First-principles data

* Co2 Fe1 In1 N1 (P4/mmm): r²SCAN elastic stiffness C11 327 GPa, elastic stiffness C12 142 GPa, elastic stiffness C13 123 GPa, elastic stiffness C33 403 GPa, elastic stiffness C44 76.6 GPa, elastic stiffness C66 106 GPa
* Ag3 Al1 In1 (P21/c): r²SCAN aluminum 3p occupation number per atom 2.5, centre of gravity of the occupied Al 3p states with respect to the Fermi energy -3.69 eV
* La6GeP2Se3 (C2/m): r2SCAN+rVV10 bulk elastic modulus 73 GPa
* Ru2I5Br (Amm2): r2SCAN+rVV10 imaginary part of the dielectric constant due to interband transitions at 0.5 eV 2.4, imaginary part of the dielectric constant due to interband transitions at 0.75 eV 2.4, imaginary part of the dielectric constant due to interband transitions at 1 eV 1.5, imaginary part of the dielectric constant due to interband transitions at 1.25 eV 1.8, imaginary part of the dielectric constant due to interband transitions at 1.5 eV 4.4, imaginary part of the dielectric constant due to interband transitions at 2 eV 6.3